Simulation summary

Task: estimate the r²SCAN+U result for plutonium(III) chloride (PuCl3) (P63/m).
Answer: magnetization 0.57 T

Q: What does r²SCAN+U+rVV10 give for RbV2Br6 (C2/m)?
A: The magnetization is 0.20 T and the degree of spin polarisation at the Fermi energy is 100 %.